{"compound": "Ir on Ni's site in amorphous Ni60Nb40", "system": "mean over sites", "method": "PBEsol on r²SCAN geometries", "remark": "the same calculation in r2SCAN missed its lab check; a learned potential made the glass; only 2 sites gave a value; sites were chosen for an easy hop of the host's atom", "activation energy of the vacancy hop relative to that of Ni itself (difference in barriers minus vacancy binding) [eV]": -0.02}
{"compound": "Rh-for-Ni substitution in amorphous Ni50Zr50", "system": "mean over sites", "method": "DFT (r2SCAN)", "remark": "this method missed its lab check; a learned potential made the glass; only 1 site gave a value; sites were chosen for an easy hop of the host's atom", "activation energy of the vacancy hop relative to that of Ni itself (difference in barriers minus vacancy binding) [eV]": -0.01}
{"compound": "Al on Ni's site in amorphous Ni60Nb40", "system": "mean over sites", "method": "RPBE on r²SCAN geometries", "remark": "the same calculation in r2SCAN missed its lab check; a learned potential made the glass; only 1 site gave a value; sites were chosen for an easy hop of the host's atom", "activation energy of the vacancy hop relative to that of Ni itself (difference in barriers minus vacancy binding) [eV]": -0.20}
{"compound": "Ir-for-Ni substitution in amorphous Ni50Zr50", "system": "mean over sites", "method": "PBEsol on r²SCAN geometries", "remark": "the same calculation in r2SCAN missed its lab check; a learned potential made the glass; only 2 sites gave a value; sites were chosen for an easy hop of the host's atom", "activation energy of the vacancy hop relative to that of Ni itself (difference in barriers minus vacancy binding) [eV]": -0.07}